Calculated properties

r2SCAN gives a pair made of a silicon-on-yttrium substitution and a silicon-on-yttrium substitution in cubic yttrium oxide (charge +2, C1 symmetry, local vibrational mode: the 6th highest of 8, mainly a stretch of O-Si) (remark: its lab check passed, but had no case like this) a harmonic frequency ω of 761 1/cm and a harmonic frequency with ³⁰Si replacing ²⁸Si at both Si sites of the defect of 754 1/cm.